Relaxed structures from a DFT study of Ge on P's site at the P core of the 30° Shockley partial in BP (F-43m)

They can include metastable forms and reference structures, such as a clean host or a free molecule. Learned potentials proposed many of the starting structures, and made any amorphous part.

The defect in the dipole's cell (B288GeP287), relaxed in r2SCAN:
576
Lattice="17.1489 -15.7539 0.7958 16.2748 15.7539 -0.6512 0 0 12.8304" pbc="T T T"
P 10.004 7.537 -0.247
B 11.876 8.188 -0.156
B 22.995 8.19 -0.196
P 13.77 4.91 -0.103
P 19.335 4.91 -0.083
B 15.624 5.561 -0.082
B 21.173 5.571 -0.125
P 15.607 7.527 -0.095
P 21.155 7.526 -0.135
B 17.46 8.177 -0.091
P 17.467 10.141 -0.069
P 11.893 10.165 -0.136
B 13.767 10.807 -0.078
B 19.316 10.791 -0.088
P 17.544 2.289 -0.014
B 13.818 2.944 -0.048
B 19.378 2.949 -0.039
P 13.815 12.774 -0.013
P 19.348 12.757 -0.037
B 15.687 13.43 0.01
P 10.328 -0.35 0.13
P 15.792 -0.332 0.086
B 12.13 0.313 0.08
B 17.622 0.324 0.067
B 10.359 -2.335 0.235
B 21.47 -2.281 0.214
P 23.419 -5.549 0.362
B 8.584 -5.029 0.385
B 25.289 -4.865 0.45
P 8.568 -3.116 0.366
P 25.293 -2.862 0.408
P 6.719 -5.627 0.468
B 4.912 -2.341 0.568
B 27.209 -2.254 0.728
P 4.947 -0.34 0.71
B 3.16 0.329 0.797
P 32.962 -0.336 0.927
B 31.147 0.335 0.971
P 3.361 2.308 0.961
B 5.26 2.96 1.034
P 27.366 -0.285 1.09
P 5.303 4.925 1.105
B 27.601 3.022 1.23
P 27.621 4.963 1.259
B 7.188 5.55 1.255
B 9.069 8.211 1.323
P 9.141 2.233 1.428
P 25.769 2.394 1.413
P 10.961 4.899 1.423
B 23.936 5.608 1.375
P 23.924 7.548 1.38
B 10.999 2.926 1.489
B 22.143 2.966 1.505
P 16.559 4.907 1.531
P 22.106 4.926 1.466
B 12.823 5.561 1.482
B 18.405 5.561 1.521
P 12.812 7.532 1.464
P 18.386 7.522 1.509
B 14.675 8.181 1.504
B 20.231 8.174 1.48
P 14.688 10.15 1.528
P 20.232 10.13 1.497
B 16.549 10.8 1.544
P 7.657 -0.538 1.618
B 20.407 0.332 1.643
P 14.763 2.287 1.581
P 20.318 2.297 1.565
B 16.606 2.943 1.579
P 16.591 12.767 1.603
B 18.446 13.425 1.594
B 16.823 -12.772 1.748
P 13.029 -0.341 1.712
P 18.576 -0.329 1.673
P 24.076 -0.276 1.668
B 9.378 0.288 1.721
B 14.858 0.323 1.683
P 14.968 -13.434 1.756
P 16.869 -10.807 1.808
B 18.729 -10.155 1.825
P 18.746 -8.186 1.849
B 15.037 -7.53 1.844
P 15.021 -5.569 1.833
B 16.866 -4.914 1.823
P 11.282 -2.974 1.842
P 16.823 -2.95 1.776
B 13.11 -2.306 1.788
B 18.667 -2.294 1.774
B 13.187 -10.141 1.855
P 13.191 -8.185 1.873
B 20.609 -7.535 1.89
P 20.602 -5.564 1.873
B 11.319 -4.937 1.885
B 22.463 -4.902 1.931
P 22.431 -2.929 1.865
B 24.283 -2.233 1.923
P 24.353 -8.212 2.03
B 9.501 -7.567 1.971
P 9.491 -5.627 1.976
B 7.651 -2.436 1.974
B 25.763 0.534 1.989
P 26.232 -5.551 2.097
B 5.798 -4.978 2.095
P 5.813 -3.031 2.126
B 28.115 -4.922 2.252
P 28.154 -2.949 2.321
B 6.013 0.294 2.296
B 30.054 -2.314 2.393
P 2.256 -0.341 2.378
B 0.441 0.331 2.424
P 30.242 -0.335 2.56
B 28.463 0.336 2.638
P 6.209 2.258 2.629
P 28.514 2.33 2.779
B 8.128 2.866 2.938
P 8.131 4.868 2.903
B 26.702 5.613 2.884
B 24.841 3.114 2.979
P 24.841 5.014 2.973
B 10.004 5.548 2.992
P 10.004 7.538 2.961
B 23.002 8.182 3.011
P 11.96 2.274 3.139
P 23.057 2.333 3.114
P 13.767 4.906 3.105
P 19.34 4.909 3.124
B 15.622 5.56 3.125
B 21.179 5.57 3.081
P 15.607 7.526 3.112
P 21.159 7.526 3.072
B 11.875 8.189 3.053
B 17.461 8.178 3.116
P 17.47 10.143 3.137
P 11.89 10.167 3.074
B 13.764 10.807 3.133
B 19.322 10.795 3.119
B 23.092 0.354 3.219
P 17.55 2.289 3.193
B 13.812 2.94 3.161
B 19.385 2.947 3.167
P 13.808 12.776 3.2
P 19.358 12.76 3.169
B 15.679 13.43 3.223
P 17.726 -13.438 3.342
P 15.81 -0.331 3.29
P 21.305 -0.317 3.282
B 12.073 0.311 3.306
B 17.642 0.325 3.27
B 14.073 -12.763 3.386
B 19.598 -12.776 3.365
P 14.103 -10.801 3.439
P 19.651 -10.81 3.431
B 15.952 -10.148 3.421
P 15.962 -8.185 3.444
B 17.815 -7.532 3.448
P 17.802 -5.567 3.436
B 14.091 -4.919 3.437
P 14.049 -2.958 3.392
P 19.613 -2.948 3.403
B 15.885 -2.297 3.369
B 21.459 -2.28 3.424
P 10.237 -0.37 3.369
B 21.524 -10.163 3.491
P 10.429 -8.204 3.549
P 21.545 -8.189 3.511
B 12.268 -7.537 3.488
P 12.253 -5.581 3.477
B 19.656 -4.914 3.457
B 10.351 -2.329 3.453
B 23.417 -7.538 3.6
P 23.421 -5.55 3.568
B 8.558 -4.966 3.595
P 8.539 -3.007 3.588
P 25.305 -2.874 3.609
P 6.718 -5.622 3.676
B 25.294 -4.871 3.655
B 4.936 -2.347 3.777
B 27.233 -2.267 3.918
P 5.067 -0.366 3.894
B 25.798 0.53 3.876
B 3.238 0.322 3.973
P 27.476 -0.299 4.19
P 32.937 -0.336 4.158
B 31.118 0.334 4.207
P 3.374 2.304 4.16
B 5.27 2.944 4.229
P 5.309 4.919 4.306
B 27.616 3.026 4.408
P 25.793 2.388 4.478
P 27.626 4.964 4.458
B 7.19 5.55 4.461
B 9.068 8.212 4.532
P 9.116 2.229 4.644
P 10.955 4.894 4.631
B 23.935 5.609 4.608
P 23.924 7.549 4.605
B 10.989 2.919 4.697
B 22.139 2.968 4.723
P 16.56 4.907 4.737
P 22.104 4.927 4.682
B 12.82 5.557 4.689
B 18.405 5.561 4.726
P 12.811 7.529 4.671
P 18.385 7.521 4.715
B 14.675 8.179 4.711
B 20.23 8.173 4.687
P 14.69 10.147 4.734
P 20.228 10.127 4.707
B 16.551 10.799 4.75
P 24.181 -0.271 4.765
P 14.766 2.287 4.785
P 20.315 2.297 4.781
B 16.608 2.944 4.784
P 16.594 12.766 4.807
B 18.451 13.425 4.797
P 13.046 -0.341 4.9
P 18.568 -0.329 4.897
B 14.87 0.323 4.876
B 20.391 0.332 4.873
P 14.961 -13.434 4.972
B 16.819 -12.771 4.961
P 16.867 -10.806 5.018
B 18.728 -10.152 5.034
P 15.021 -5.569 5.041
B 16.866 -4.914 5.031
P 11.292 -2.98 5.045
P 16.822 -2.951 4.985
B 13.117 -2.306 4.99
B 18.665 -2.294 4.984
B 9.277 0.278 4.981
B 13.19 -10.139 5.059
P 13.193 -8.184 5.08
P 18.746 -8.184 5.058
B 15.037 -7.53 5.052
B 20.61 -7.531 5.099
P 20.605 -5.56 5.08
B 11.323 -4.94 5.088
B 22.468 -4.897 5.137
P 22.442 -2.92 5.068
B 24.307 -2.226 5.114
P 24.353 -8.212 5.237
B 9.501 -7.568 5.166
P 9.494 -5.628 5.163
P 26.229 -5.549 5.307
B 5.794 -4.985 5.307
B 7.624 -2.433 5.261
P 5.796 -3.042 5.353
B 28.109 -4.917 5.464
P 28.143 -2.94 5.538
B 30.038 -2.309 5.608
P 2.289 -0.342 5.562
B 0.471 0.332 5.612
B 5.909 0.312 5.559
P 7.613 -0.539 5.664
P 30.154 -0.324 5.795
B 28.31 0.359 5.876
P 6.188 2.271 5.852
P 28.468 2.336 5.992
P 8.127 4.873 6.114
B 26.707 5.602 6.089
B 8.122 2.876 6.153
B 24.903 2.961 6.178
P 24.874 4.933 6.176
B 10.003 5.548 6.2
P 10.004 7.537 6.168
B 22.996 8.19 6.219
P 11.97 2.277 6.342
P 23.083 2.313 6.315
P 13.77 4.909 6.312
P 19.336 4.91 6.332
B 15.624 5.561 6.333
B 21.173 5.572 6.29
P 15.607 7.526 6.32
P 21.156 7.526 6.28
B 11.876 8.188 6.259
B 17.46 8.177 6.324
P 17.466 10.141 6.346
P 11.892 10.164 6.278
B 13.766 10.806 6.337
B 19.317 10.791 6.328
B 23.227 0.358 6.4
P 17.545 2.289 6.401
B 13.818 2.943 6.366
B 19.379 2.949 6.376
P 13.814 12.774 6.402
P 19.341 12.755 6.381
B 15.685 13.43 6.425
P 17.735 -13.437 6.545
P 15.798 -0.332 6.499
P 21.377 -0.318 6.47
B 12.129 0.313 6.488
B 17.625 0.324 6.481
B 14.051 -12.769 6.596
B 19.606 -12.778 6.568
P 14.095 -10.804 6.648
P 19.654 -10.811 6.636
B 15.947 -10.15 6.63
P 17.804 -5.566 6.644
B 14.089 -4.92 6.645
P 14.047 -2.958 6.601
P 19.618 -2.944 6.608
B 15.882 -2.297 6.577
B 21.471 -2.281 6.629
P 10.333 -0.366 6.557
B 21.528 -10.168 6.696
P 15.961 -8.185 6.652
P 21.546 -8.191 6.717
B 12.266 -7.54 6.695
B 17.815 -7.531 6.656
P 12.25 -5.583 6.686
B 19.658 -4.911 6.664
B 10.368 -2.344 6.656
P 10.425 -8.205 6.754
B 23.417 -7.538 6.808
P 23.419 -5.549 6.777
B 8.581 -5.029 6.793
P 8.579 -3.115 6.79
P 25.293 -2.862 6.823
P 6.72 -5.627 6.884
B 25.289 -4.865 6.865
B 4.906 -2.347 6.99
B 27.209 -2.254 7.144
P 4.957 -0.351 7.128
B 3.171 0.332 7.205
P 32.957 -0.336 7.34
B 31.144 0.336 7.385
P 3.363 2.31 7.376
P 27.365 -0.285 7.506
B 5.266 2.951 7.452
P 5.305 4.922 7.519
B 27.601 3.021 7.645
P 27.621 4.963 7.674
B 7.189 5.552 7.672
B 9.069 8.212 7.738
P 9.145 2.24 7.845
P 25.769 2.393 7.828
P 10.962 4.901 7.838
B 23.936 5.607 7.789
P 23.925 7.546 7.795
B 11.004 2.93 7.903
B 22.143 2.966 7.92
P 16.56 4.907 7.946
P 22.106 4.925 7.881
B 12.824 5.562 7.896
B 18.406 5.561 7.935
P 12.813 7.533 7.879
P 18.386 7.522 7.924
B 14.676 8.182 7.919
B 20.231 8.174 7.895
P 14.688 10.15 7.942
P 20.231 10.13 7.913
P 7.676 -0.544 8.029
P 14.765 2.288 7.995
P 20.318 2.296 7.98
B 16.608 2.944 7.992
B 16.548 10.8 7.959
P 16.589 12.767 8.018
B 18.443 13.425 8.01
P 13.037 -0.341 8.121
P 18.577 -0.329 8.088
P 24.076 -0.276 8.083
B 9.391 0.291 8.129
B 14.864 0.323 8.091
B 20.407 0.332 8.058
P 14.966 -13.434 8.171
B 16.821 -12.771 8.162
P 16.868 -10.806 8.223
B 18.729 -10.153 8.24
P 15.021 -5.57 8.248
B 16.867 -4.914 8.238
P 16.824 -2.95 8.192
B 13.115 -2.306 8.201
B 18.667 -2.294 8.189
B 13.187 -10.141 8.27
P 13.192 -8.186 8.288
P 18.746 -8.185 8.264
B 15.037 -7.53 8.26
B 20.608 -7.534 8.305
P 20.602 -5.563 8.288
B 11.322 -4.941 8.299
B 22.463 -4.901 8.346
P 11.289 -2.979 8.263
P 22.431 -2.929 8.28
B 24.283 -2.233 8.338
P 24.353 -8.21 8.445
B 9.502 -7.572 8.379
P 9.495 -5.633 8.384
B 7.652 -2.443 8.384
B 25.762 0.535 8.405
P 26.232 -5.55 8.512
B 5.799 -4.98 8.511
P 5.809 -3.033 8.547
B 28.115 -4.922 8.667
P 28.153 -2.949 8.736
B 6.022 0.295 8.708
B 30.054 -2.314 8.808
P 2.252 -0.341 8.785
B 0.438 0.332 8.83
P 30.241 -0.335 8.974
B 28.462 0.337 9.054
P 6.217 2.26 9.05
P 28.514 2.331 9.195
P 8.134 4.871 9.318
B 26.701 5.614 9.299
B 8.14 2.871 9.36
B 24.841 3.114 9.395
P 24.841 5.014 9.389
B 10.007 5.552 9.407
P 10.005 7.54 9.376
B 23.002 8.179 9.425
P 23.057 2.333 9.529
P 13.769 4.909 9.52
P 19.339 4.909 9.539
B 15.623 5.561 9.54
B 21.179 5.569 9.496
P 15.607 7.527 9.527
P 21.158 7.524 9.487
B 11.876 8.191 9.468
B 17.461 8.178 9.531
P 11.891 10.168 9.489
B 13.764 10.808 9.548
B 19.321 10.794 9.534
B 23.092 0.354 9.634
P 11.965 2.279 9.554
P 17.55 2.289 9.608
B 13.815 2.943 9.575
B 19.385 2.947 9.582
P 17.469 10.143 9.552
P 13.809 12.776 9.615
P 19.358 12.76 9.586
B 15.679 13.431 9.638
P 15.809 -0.332 9.704
P 21.305 -0.317 9.697
B 12.086 0.312 9.704
B 17.641 0.325 9.685
P 17.724 -13.437 9.755
B 14.073 -12.762 9.801
B 19.596 -12.775 9.78
P 19.65 -10.809 9.845
B 15.951 -10.148 9.837
P 14.05 -2.957 9.809
P 19.613 -2.948 9.818
B 15.885 -2.297 9.784
B 21.459 -2.28 9.839
P 10.261 -0.363 9.78
P 14.103 -10.801 9.855
B 21.524 -10.162 9.904
P 15.962 -8.184 9.86
P 21.545 -8.188 9.924
B 12.268 -7.537 9.903
B 17.815 -7.532 9.864
P 12.253 -5.582 9.894
P 17.802 -5.567 9.852
B 14.091 -4.919 9.852
B 19.655 -4.913 9.872
B 10.352 -2.329 9.866
P 10.428 -8.203 9.963
B 23.417 -7.538 10.016
P 23.421 -5.55 9.984
B 8.564 -4.979 9.993
P 8.544 -3.027 10.003
P 25.305 -2.874 10.024
P 6.718 -5.626 10.092
B 25.294 -4.871 10.07
B 4.935 -2.345 10.199
B 27.233 -2.266 10.334
P 5.051 -0.358 10.317
B 25.798 0.53 10.292
B 3.224 0.324 10.37
P 27.476 -0.299 10.606
P 32.939 -0.336 10.57
B 31.119 0.334 10.62
P 3.372 2.304 10.571
B 5.268 2.95 10.645
P 5.308 4.921 10.718
B 27.615 3.027 10.824
P 25.793 2.388 10.894
P 27.626 4.966 10.874
B 7.19 5.549 10.876
B 9.068 8.212 10.948
P 10.965 4.906 11.046
B 23.935 5.609 11.023
P 23.924 7.55 11.02
P 9.143 2.245 11.057
B 10.999 2.941 11.11
B 22.138 2.968 11.139
P 22.104 4.927 11.097
B 12.826 5.565 11.104
B 18.404 5.558 11.142
P 12.815 7.534 11.086
P 18.383 7.518 11.131
B 14.678 8.182 11.126
B 20.226 8.167 11.102
P 14.691 10.149 11.149
P 20.223 10.118 11.122
P 24.181 -0.271 11.18
P 14.765 2.288 11.2
P 20.314 2.297 11.197
B 16.607 2.943 11.199
P 16.559 4.906 11.153
B 16.552 10.801 11.165
P 16.595 12.767 11.223
B 18.451 13.426 11.212
P 13.044 -0.34 11.316
P 18.566 -0.329 11.313
B 14.867 0.323 11.291
B 20.39 0.331 11.289
P 14.961 -13.434 11.386
B 16.819 -12.771 11.375
P 16.867 -10.806 11.433
B 18.728 -10.152 11.45
B 16.866 -4.914 11.447
P 16.821 -2.95 11.401
B 13.115 -2.305 11.405
B 18.664 -2.294 11.4
B 9.353 0.32 11.356
B 13.19 -10.138 11.475
P 13.193 -8.184 11.496
P 18.746 -8.184 11.473
B 15.037 -7.53 11.468
B 20.61 -7.532 11.513
P 15.02 -5.569 11.457
P 20.605 -5.56 11.495
B 11.322 -4.938 11.502
P 11.288 -2.977 11.463
P 22.442 -2.92 11.483
B 24.307 -2.226 11.529
B 9.501 -7.566 11.581
P 9.492 -5.625 11.579
B 22.468 -4.897 11.552
B 7.626 -2.511 11.65
P 24.354 -8.212 11.652
P 26.23 -5.549 11.722
B 5.781 -4.995 11.721
P 5.803 -3.059 11.763
B 28.109 -4.917 11.879
P 28.144 -2.94 11.953
B 30.038 -2.308 12.023
Ge 7.61 -0.524 12
P 2.289 -0.341 11.976
B 0.471 0.331 12.024
B 5.823 0.361 11.974
P 30.156 -0.324 12.21
B 28.312 0.359 12.291
P 6.172 2.276 12.266
P 28.469 2.336 12.407
P 8.128 4.867 12.528
B 26.706 5.605 12.505
B 8.12 2.868 12.563
B 24.903 2.962 12.594
P 24.873 4.934 12.592
B 10.003 5.548 12.615
P 23.083 2.314 12.731
B 23.226 0.358 12.815
P 11.971 2.279 12.758
P 21.377 -0.318 12.885
P 17.735 -13.438 12.96
B 14.051 -12.769 13.012
B 19.605 -12.779 12.982
P 19.654 -10.812 13.05
B 15.948 -10.151 13.045
P 14.044 -2.956 13.017
P 19.618 -2.945 13.024
B 15.879 -2.297 12.993
P 14.095 -10.804 13.064
B 21.527 -10.168 13.11
P 15.961 -8.186 13.067
P 21.546 -8.191 13.131
B 12.265 -7.538 13.111
B 17.815 -7.532 13.072
P 12.247 -5.581 13.102
P 17.804 -5.566 13.059
B 14.087 -4.919 13.06
B 19.658 -4.911 13.079
P 10.423 -8.201 13.172
B 23.417 -7.539 13.223
